Calculated properties

- In2BP3 (I-4m2), +3% uniaxial strain along [001]: r2SCAN mean transverse normal strain -0.974 %